dicesium trisulfide (No. 36), lattice fixed to that of Cs2Se3 by HSE06@PBE → theoretical band-gap energy 2.42 eV